## InAl₄P₄Sb [R3m]
PET-MAD-S 1.6+D3(BJ) (machine-learned potential) results
V/N: 23 Å3/atom

## Al₄AsSb₃ [P4̄m2], uniaxial [100] strain of +2%, laterally clamped
TPSS results
elastic strain energy: 3.453 meV/atom
uniaxial tensile stress (negative in compression): 1.976 GPa

## In₅N₃As₂ [R3̄m]
PET-OMat-S (machine-learned potential) results
bulk modulus B: 96 GPa

## MgBeZn2Te4 [R3m], -2.4% biaxial strain in the (10-10) plane
HISS results
remark: without LO-TO splitting
highest-frequency Γ mode without LO–TO splitting: 503 cm-1

## LiTaO2 [P63/mmc]
r²SCAN+D3(BJ) results
m_e*: 1.62 mₑ

## MgSnN₂ [Cm], using the MgGeN₂ cell parameters
PBEsol results
remark: doubtful
direction-averaged optical dielectric constant: 5.925
polarization-averaged long-wavelength refractive index: 2.434

## HfIr2Ga [I4/mmm], -2.4% biaxial strain in the (001) plane, other dimensions held
r²SCAN results
remark: without LO-TO splitting
highest-frequency Γ mode without LO–TO splitting: 219 cm-1

## GeSi3 [R3m], +0.8% biaxial strain in the (0001) plane
PBEsol on HSE06 bands + SOC results
isotropically averaged electron mobility μ_e at 300 K: 1070 cm²/Vs
average electron mobility in the strained plane at 300 K: 1132 cm²/Vs
out-of-plane electron mobility at 300 K under in-plane strain: 947.7 cm²/Vs

## RbSnTe₂F [P2₁/m]
PBEsol results
heat of formation: -1.1 eV/atom

## SrZrRh₂ [P4/mmm]
HSE06 results
average DOS within approximately ±0.2 eV of the Fermi level: 0.352 states/eV per atom
average band velocity magnitude at E_F: 6.026 10⁵ m/s
modulus of rigidity (Hill average): 41.30 GPa
polycrystalline Young's modulus (Hill): 108.7 GPa
second-order elastic constant C11: 182.5 GPa
second-order elastic constant C12: 68.25 GPa

## TaPd6Zn [P4/mmm]
PBEsol results
bulk modulus B: 204 GPa

## Pb₄STe₃ [C2/m], +1.5% uniaxial strain parallel to [010]
MACE-MPA-0 (machine-learned potential) results
V/N: 33 Å3/atom

## AlP₃ [R3̄m]
PBEsol results
bulk modulus B: 80 GPa

## LaAuGa₂Al₄ [P4/mmm]
PBEsol results
bulk modulus B: 90 GPa

## Ba₂IrNiO₆ [Fm3̄m], +2% equibiaxial strain in (001)
PBEsol results
V/N: 13 Å3/atom

## GeSi₄C [Cm]
PBEsol results
computed E_g: 0.0 eV

## TiVCo₂Sb₂ [P4̄m2]
r²SCAN results
V/N: 17 Å3/atom

## Cd₂Be₂S₃Se [Amm2], under 10 GPa pressure
r²SCAN results
remark: without LO-TO splitting
highest-frequency Γ mode without LO–TO splitting: 606 cm-1

## Li₂InGaO₄ [I4̄]
r²SCAN+D3(BJ)-ATM results
m_e*: 0.38 mₑ

## Ti₂CN [P6₃/mmc]
PBEsol+DMFT results
largest long-lived d-shell local moment in the paramagnetic state: 0.072 μB
largest unscreened (instantaneous) d-shell local moment: 1.469 μB
quasiparticle mass enhancement: 1.119

## Zn₂SSe [R3m], +1% equibiaxial strain in (0001)
r²SCAN-L results
V/N: 22 Å3/atom

## Li₄Cl₃Br [Pm3̄m], +2.4% biaxial strain parallel to (001), zero out-of-plane strain
HSE06 results
lowest ω_opt(Γ) (< 0 if imaginary): -26.81 cm-1

## 15R-ZnS, +1.2% uniaxial strain parallel to [112̄0]
r²SCAN results
length of lattice vector a: 3.805 Å
c-axis lattice parameter: 46.70 Å
calculated density: 4.111 g cm⁻³
mean nearest-neighbour distance: 2.335 Å
shortest bond length from S to its first coordination sphere: 2.333 Å
longest center-to-vertex distance in the S coordination polyhedron: 2.341 Å
experiment: unstrained ZnS (15R, R3m): a = 3.82, c = 46.8 Å (hexagonal axes); unstrained ZnS (phase not stated): density = 4.1 g/cm³

## PtRh₃ [Pmm2]
PET-OMAD-S (machine-learned potential) results
V/N: 14 Å3/atom